Calculated properties

## Al(acac)(CH3) adsorbed on Al-terminated θ-CuAl2(001) precovered with 10.9 O per nm², 1.46 nm² cell, acac: acetylacetonate
r2SCAN+rVV10//rev-vdW-DF2 results
remark: the same calculation in rev-vdW-DF2 missed its lab check on clean surfaces; the surface itself rearranges; the layer rearranges into a lower form than its reference; the layer has a lower arrangement that the search missed; may include a further rebuilding of the surface
ΔE_form (ref. Al(s), CH₄(g), H₂O(g), H₂(g)): 2.86 eV

## COOH/Ni(111)
rev-vdW-DF2 results
remark: this method missed its lab check
formation energy relative to H₂O(g), CH₄(g) and H₂(g): 1.44 eV

## Al(N(CH3)2)Br adsorbed on Al-terminated Al3Ti(110)
rev-vdW-DF2 results
remark: this method missed its lab check
reaction energy of formation from solid aluminum and the gases HBr, CH₄, NH₃ and H₂: -1.42 eV

## WHOF₃/W(110)
r2SCAN+rVV10//rev-vdW-DF2 results
remark: the same calculation in rev-vdW-DF2 missed its lab check; some starts fell apart, so it may be short-lived
ΔE_form (ref. W(s), HF(g), H₂O(g), H₂(g)): -4.82 eV

## adsorbed CH₃C(N)NCH(CH₂)CH₂ on Al/Co-terminated CoAl(110)
rev-vdW-DF2 results
remark: this method missed its lab check
formation energy relative to CH₄(g), NH₃(g) and H₂(g): 4.14 eV

## single N-for-O substitution in amorphous-phase InGaZnO₄, at an O site originally bonded to In at 2.06 Å, Zn at 2.16 Å, In at 2.21 Å, In at 2.24 Å, Fermi level at the conduction band minimum, against ½N2 and ½O2
DD-PBE0 results
remark: a learned potential made the glass; not checked against measurements, and a related check on crystals missed; a single hole may be bound too weakly; one site in one model
E_f (q = 0): 4.82 eV

## nitrogen-on-oxygen substitutional defect in amorphous indium-gallium-zinc oxide (In:Ga:Zn molar ratio of 1:4:1), site: O, original neighbors: Ga 1.85 Å, Ga 1.90 Å, Ga 2.13 Å, Zn 2.20 Å, Fermi level: CBM, reference states: ½N₂ and ½O₂
DD-PBE0 results
remark: a learned potential made the glass; not checked against measurements, and a related check on crystals missed; one site in one model
E_f (q = -1): 3.15 eV

## CCHCC/Mo(110)
optB88-vdW//rev-vdW-DF2 results
remark: the same calculation in rev-vdW-DF2 missed its lab check
reaction energy of formation from gaseous CH₄ and gaseous H₂: 3.78 eV